HSE06 run on V2NaScO7 [C2] finished: mean distance from V to its 4 nearest neighbours = 1.704 Å